Simulation summary

r2SCAN gives PbThTe in No. 139 a lowest principal value of ρ<sub>e</sub>-ph at 300 K from the r2SCAN functional of 9.10 μΩ-cm, a r2SCAN electrical resistivity anisotropy ratio (max/min) of 18.98, a phonon-limited resistivity at 77 K from the Ziman formula (r2SCAN) of 2.80 μΩ-cm, a temperature coefficient of resistivity (TCR) due to electron-phonon scattering at 300 K, calculated with r2SCAN of 0.343 % per K, an electron momentum relaxation time at 300 K (Drude model) of 20.3 fs and a r2SCAN plasma frequency of 4.26 eV. r2SCAN gives SrMg<sub>3</sub>Zn in No. 129 a lowest principal value of ρ<sub>e</sub>-ph at 300 K from the r2SCAN functional of 7.02 μΩ-cm, a r2SCAN electrical resistivity anisotropy ratio (max/min) of 10.29, a phonon-limited resistivity at 77 K from the Ziman formula (r2SCAN) of 1.69 μΩ-cm, a temperature coefficient of resistivity (TCR) due to electron-phonon scattering at 300 K, calculated with r2SCAN of 0.359 % per K, a Drude mean free time of electrons at 300 K from the r2SCAN functional of 20.5 fs and a r2SCAN plasma frequency of 4.88 eV.